Simulation summary

* AcCuTeO₆ in P312, trigonal: DFT (PBEsol) elastic constant C44 56.90 GPa, largest spin moment on one atom 0.930 μB, Poisson's ratio (Hill average) 0.330, longitudinal speed of sound in a polycrystal 5.323 km/s, transverse speed of sound in a polycrystal 2.682 km/s, elastic Debye temperature 373.0 K
* Na₂TlPO₄ in I4̄2m, tetragonal: MACE-MPA-0 (machine-learned potential) elastic constant C44 9.06 GPa, Poisson's ratio (Hill average) 0.381, longitudinal speed of sound in a polycrystal 3.707 km/s, transverse speed of sound in a polycrystal 1.626 km/s, elastic Debye temperature 220.5 K
* GaSn₂Bi in I4̄2d, tetragonal: MACE-MPA-0 (machine-learned potential) elastic constant C44 11.72 GPa, Poisson's ratio (Hill average) 0.387, longitudinal speed of sound in a polycrystal 2.806 km/s, transverse speed of sound in a polycrystal 1.205 km/s, elastic Debye temperature 125.1 K
* TiW2Mn in F-43m: DFT (PBEsol) elastic constant C44 91.97 GPa, Poisson's ratio (Hill average) 0.317, longitudinal speed of sound in a polycrystal 5.407 km/s, transverse speed of sound in a polycrystal 2.801 km/s, elastic Debye temperature 385.1 K
* Co₃Cu₅ in R3̄m, rhombohedral: MACE-MPA-0 (machine-learned potential) elastic constant C44 51.42 GPa, Poisson's ratio (Hill average) 0.316, longitudinal speed of sound in a polycrystal 5.207 km/s, transverse speed of sound in a polycrystal 2.702 km/s, elastic Debye temperature 398.3 K
* CaFe₂BiO₆ in R3, rhombohedral: CHGNet 0.3.0 (machine-learned potential) elastic constant C44 39.86 GPa, Poisson's ratio (Hill average) 0.230
* Sr2FeAuO6 in R-3: MACE-MPA-0 (machine-learned potential) (remark: not the ground state) elastic constant C44 39.97 GPa, Poisson's ratio (Hill average) 0.389, longitudinal speed of sound in a polycrystal 5.030 km/s, transverse speed of sound in a polycrystal 2.145 km/s, elastic Debye temperature 307.0 K
* CsAuO in I4/mmm: DFT (PBEsol) elastic constant C44 5.46 GPa, Poisson's ratio (Hill average) 0.333, longitudinal speed of sound in a polycrystal 2.316 km/s, transverse speed of sound in a polycrystal 1.160 km/s, elastic Debye temperature 130.7 K
* Fe₂Sb₃ in R3̄c, rhombohedral: PET-OMat-S (machine-learned potential) elastic constant C44 84.60 GPa, Poisson's ratio (Hill average) 0.340, longitudinal speed of sound in a polycrystal 4.417 km/s, transverse speed of sound in a polycrystal 2.173 km/s, elastic Debye temperature 270.7 K
* Co₄PdNi in P6̄m2, hexagonal: PET-OMat-S (machine-learned potential) elastic constant C44 71.57 GPa, Poisson's ratio (Hill average) 0.289, longitudinal speed of sound in a polycrystal 5.567 km/s, transverse speed of sound in a polycrystal 3.032 km/s, elastic Debye temperature 443.3 K
* AgCuGa2Se4 in I-4: SevenNet-0 (machine-learned potential) elastic constant C44 22.62 GPa, Poisson's ratio (Hill average) 0.357, longitudinal speed of sound in a polycrystal 3.716 km/s, transverse speed of sound in a polycrystal 1.750 km/s, elastic Debye temperature 202.8 K
* Y4AuAl3 in P4/mmm: PET-MAD-S 1.6 (machine-learned potential) elastic constant C44 50.83 GPa, Poisson's ratio (Hill average) 0.276, longitudinal speed of sound in a polycrystal 4.448 km/s, transverse speed of sound in a polycrystal 2.474 km/s, elastic Debye temperature 287.1 K